DFT results

compound & space group & system & theory & remark & result \\
\hline
the gas-phase dissociative ionization e⁻ + n-C6H14 → CH3CHCH2CH2CH2CH3 + H⁺ + 2 e⁻ & - & parent molecule: hexane & CCSD(T)//ωB97X-D3(BJ) & - & minimum energy thermochemically required for the reaction at 0 K 17.78 eV \\
HZO & Pc & missing O atom (v$_\text{O}$), polar orthorhombic phase, Hf and Zr in alternate (001) planes, charge +1, spin 1/2, on the O site with 1 Hf and 2 Zr at a mean 2.11 Å, about C1 symmetry, nucleus: O with 2 Zr at 2.11 to 2.36 Å and 2 Hf at 2.18 to 2.19 Å, 4.5 Å from the atom with the most spin & r²SCAN on HSE06 geometries & in a test radical the isotropic part was over 25% off the all-electron value & ¹⁷O A$_{iso}$ -12.6 MHz; ¹⁷O axial hyperfine parameter b with A∥ = a + 2b -4.16 MHz \\
a Si dangling bond (backed by two Si and one O) near the interface of La-doped HfO2/SiO2 on Si(001) & - & 0.4 Å into the Si from interface 4, the lower (001) face of Si against SiO2, total charge 0, reaction: Si• + H2 → Si-H + H & r2SCAN & one path at one site in one model; the released atom ends up bonded, not free; only H's modes are counted; the same calculation in HSE06 missed its lab check & vibrational zero-point term in the forward activation barrier for ¹H -0.107 eV; zero-point energy contribution to the forward reaction barrier for deuterium -0.076 eV; zero-point shift of the backward barrier, protium -0.219 eV; zero-point contribution to the barrier of the back reaction with deuterium -0.155 eV; reaction ZPE change, products minus reactants, with ¹H 0.112 eV; reaction ZPE change, products minus reactants, with D 0.079 eV \\
isolated Mo adatom on Co(0001) with 25% Bi in the top layer & - & - & transition-state theory on r²SCAN+rVV10 with RPBE's prefactor & not checked against measurements; the adatom is metastable, as it's lower once it enters or rearranges the surface; the added element's arrangement is assumed & hop frequency per pathway in the easiest direction at 25 °C 3.6 s⁻¹; hop frequency per pathway in the easiest direction at 100 °C 850 s⁻¹; hop frequency per pathway in the easiest direction at 250 °C 430000 s⁻¹; hop frequency per pathway in the easiest direction at 400 °C 1.3e+07 s⁻¹ \\